Computed values

When ScCr2 [P6_3/mmc] is calculated with PBEsol, the compression modulus is 161 GPa.